Simulation summary

CrRuFeGa (F-43m), on the lattice of CrRuFeAl by DFT-r2SCAN => net spin moment 0.78 μB/atom
CdSr4S5 (I4/mmm) by DFT-r2SCAN => theoretical electronic band gap 2.01 eV
Ca3V2O7 (I4/mmm) by vdW-DF-cx (remark: doubtful: it includes the strain energy of another functional's geometry) => enthalpy of formation -3.11 eV atom⁻¹
BiAg3O4 (P1) by DFT-HSE06 (remark: doubtful: it includes the strain energy of another functional's geometry) => energy relative to the I-42m ordering 23.15 meV/atom
InFe4Ti (F-43m), +0.8% biaxial strain in the (111) plane by DFT-PBEsol (remark: doubtful) => net spin moment 1.00 μB/atom
C7H3ClN2O2 (P-1), at 3 GPa by DFT (LDA) => theoretical lowest direct band-gap energy E_dir 2.437 eV
Mg2TlCsSb2 (P-3m1) by DFT-HSE06 => theoretical lowest direct band-gap energy E_dir 0.889 eV
TaLuO4 (I4_1/a) by DFT-HSE06 => enthalpy of formation -3.37 eV atom⁻¹